Simulation summary

At the TASK level, Ba2SiTeS3 (Cc) (remark: doubtful) shows a hole mass (harmonic mean over directions) of 0.717 m_e.

At the MGGAC level, Ge2SeTe (R3m) shows a hole mass (harmonic mean over directions) of 0.577 m_e.

According to PBEsol+D3(BJ), Al2PBi (I-42d) has a hole mass (harmonic mean over directions) of 0.230 m_e.

According to HSE06, PbBiSbO6 (P312) has a hole mass (harmonic mean over directions) of 0.628 m_e, a shear modulus (Hill average) of 41.76 GPa, a Young's modulus (Hill average) of 109.4 GPa, a highest zone-centre vibration of the computed cell of 658.1 cm⁻¹, an energy of mixing from PbSb2O6 and PbBi2O6 in the P-31m structure of 4.922 meV/atom and a Poisson's ratio (Hill average) of 0.310.

According to LDA, Al2TeSe4 (I4/m) has a hole mass (harmonic mean over directions) of 0.837 m_e, a shear modulus (Hill average) of 24.59 GPa, a Young's modulus (Hill average) of 57.63 GPa, an elastic constant C11 of 60.49 GPa, an elastic constant C12 of -0.28 GPa and an elastic constant C13 of 14.78 GPa.

According to mTASK, Mg3SeTe2 (Cc) (remark: doubtful) has a hole mass (harmonic mean over directions) of 0.784 m_e.

According to rVV10, Sn2InSbTe5 (P21) (remark: doubtful) has a hole mass (harmonic mean over directions) of 0.346 m_e.

According to r2SCAN+D3(BJ), OsHBr2Cl4 (C2/m) (remark: doubtful) has a hole mass (harmonic mean over directions) of 2.143 m_e.